Simulation summary

When a sheet of PdNb2S3Se3 (Cm) (2 layers) is calculated with r2SCAN+D3(BJ) (remark: doubtful), the electron work function is 5.27 eV.
We ran PBEsol on the neutral point defect Vac_Ti in TiV2MoN4 (P3m1) (32-atom cell) and found that its near-Fermi-level density of states (DOS, window half-width ≈ 0.4 eV) is 0.449 states/eV per atom.
We ran LDA on Hf2CoAu (P21/m) (remark: doubtful: it includes the strain energy of another functional's geometry) and found that its heat of formation is -0.49 eV atom⁻¹.
When Sc2Ni (Fd-3m) is calculated with r2SCAN, the heat of formation is -0.34 eV atom⁻¹.
When Cd2SnPbPAs3 (P1) is calculated with HSE06, the heat of formation is -0.10 eV atom⁻¹.
We ran HSE06 on the point defect Sc_Zr in ZrGaAl2 (P4/mmm) (1 in 8) and found that its near-Fermi-level density of states (DOS, window half-width ≈ 0.4 eV) is 0.338 states/eV per atom.
When As substituting for Si (site 1 of 2) in SrCaAuSi3 (Fmmm) (1 in 12) is calculated with r2SCAN, the cell parameter a is 8.315 Å, the unit-cell edge length b is 9.076 Å, the cell length c is 14.34 Å, the average distance from the dopant site to its 3 nearest neighbors is 2.466 Å and the volumetric strain based on volume per atom is 0.409 %.
We ran PBEsol on PdAgZn2 (Fm-3m) and found that its stiffness matrix element C44 is 76.57 GPa and its polycrystalline Poisson's ratio ν (Hill average) is 0.401.
We ran r2SCAN on ordered Ga1.5Al1.5NP2 (Pm) and found that its cell parameter a is 6.261 Å, its unit-cell edge length b is 3.618 Å and its cell length c is 8.841 Å.
When a thin (010)-oriented layer of Ta3Mo2Rh (about 13 Å thick ({110} on the underlying cubic axes), with W for the outermost Mo) is calculated with r2SCAN, the near-Fermi-level density of states (DOS, window half-width ≈ 0.2 eV) is 0.744 states/eV per atom.
When the point defect Al_Ga (site 2 of 2) in hexagonal Ga2S3 (1 in 12) is calculated with r2SCAN+D3(BJ), the ΔE_sub is -1.04 eV.
We ran HSE06 on the (100) surface of Sc5GeS4 (I4/m) (8.2 Å film) and found that its near-Fermi-level density of states (DOS, window half-width ≈ 0.2 eV) is 0.360 states/eV per atom.
When the (110) ZrFeRhGa surface (F-43m) (8.6 Å film) is calculated with LDA, the magnetic moment is 0.20 μB/atom.
We ran LDA on Se substituting for Te in La2NTe (Cccm) (1 in 8) (remark: doubtful: it includes the strain energy of another functional's geometry) and found that its ΔE_sub is -0.27 eV.
When ordered Cd0.2Hg0.6Zn0.2Se (Imm2) is calculated with PET-MAD-S 1.6 (machine-learned potential), the compression modulus is 49 GPa.
When ordered Mg0.75Zn0.25Se0.625S0.125Te0.25 (Fmm2) is calculated with B1WC, the computed Eg is 2.40 eV.